amorphous gallium zinc oxide with an atomic Ga:Zn ratio of 5:1, O atom (bonded to 3 Ga at 1.85 to 2.00 Å), melt-quench model no. 4, without defects / HSE06 on r2SCAN geometries (remark: such values missed their lab check; a learned potential made the glass) / electric quadrupole coupling constant C_Q of the O-17 nucleus: 4.38 MHz
amorphous Ga-Zn oxide (Ga:Zn = 1:1), O atom (bonded to 2 Ga and 1 Zn; 3.84 Å from the defect) at interstitial H (charge -1; as H on metal; nearest metals Zn at 1.7 Å, Zn at 1.8 Å, Ga at 3.0 Å, Ga at 3.1 Å and Ga at 3.1 Å) / LAK on r2SCAN geometries (remark: such values missed their lab check; a learned potential made the glass; usually not the lowest form at this charge) / electric quadrupole coupling constant C_Q of the O-17 nucleus: 4.61 MHz